Calculated properties

Crystal & Space group & Case & Method & Ordering energy from a machine-learning potential, with cells relaxed by the potential rather than by DFT [meV per atom] \\
\hline
TmZrGa4 & Imm2 & pair: Tm Zr & a learned potential, in random cells that it relaxed and DFT didn't & -1 \\